First-principles data

| Compound | Space group | Theory | Atomic volume [A^3/atom] |
|---|---|---|---|
| MgCaAsCl | R3̄m | rVV10 | 24.7 |